First-principles data

Crystal  Space group  Case  Method  Remark  Vacuum work function [eV]
Ir8Pd  #139  (001) face, 7.7 Å film  BEEF-vdW  -  5.72
Ti6C3O2  #12  (110) face, 4.3 Å film  r²SCAN  -  3.24
La5ScZn4  -  (110) film, about 8 Å thick, with Cd for the outermost Zn  vdW-DF-C09  -  2.87
MnPt2Al  -  (110) film, about 12 Å thick, with Ga for the outermost Al  GGA-PBEsol  -  4.67
Sc3RhGaAl2Sn2  #38  (010) face, 12.0 Å film  r²SCAN  -  3.75
HfGeTe  #129  (100) face, 3.8 Å film  r²SCAN  doubtful  4.35
Zr2CoGa  #11  (010) face, 5.6 Å film  HSE  -  3.93
Mg5VO6  #12  (010) face, 4.5 Å film  GGA-PBEsol  doubtful  3.07
RhPdZnAl  #99  (110) face, 8.5 Å film  HSE12s  -  4.72
Hf5Ru4Ni  P4/mmm  (110) surface, 6.8 Å film  HSE  -  4.31
Ga2Sn2Bi  #139  (101) face, 7.5 Å film  r2SCAN+rVV10  doubtful  4.04
CaAuGa  #44  (100) face, 4.5 Å film  r²SCAN  -  3.48
anticotunnite magnesium silicide  -  (010) face, 8.3 Å film  GGA-PBEsol  -  3.74
Pd6Ge2As  #189  (10-10) face, 5.9 Å film  HSE  -  4.51
CaMgLa2  #123  (110) face, 11.3 Å film  WC  -  2.18
Ru2Ir  #164  (10-10) face, 4.7 Å film  LDA  -  5.20
Lu2Au2In  #127  (100) face, 3.9 Å film  HISS  -  3.70
Ti3Fe2Ga  P4/mmm  (101) surface, 8.3 Å film  mBEEF  -  3.77
Nb3V3Pt2  #155  (10-10) face, 6.1 Å film  r²SCAN  -  4.04
Ni3Ga2Al  P4/mmm  (110) surface, 8.1 Å film  v2-sregTM  -  4.79
Hf2CSe  #194  (11-20) face, 8.5 Å film  r²SCAN  -  3.72
CoPt  #141  (101) face, 10.0 Å film  GGA-PBEsol  -  5.02
RhZn2Ga  #194  (0001) face, 11.9 Å film  LDA  -  3.96
Y2RhSn  P21/m  (100) surface, 11.6 Å film  LDA  -  3.98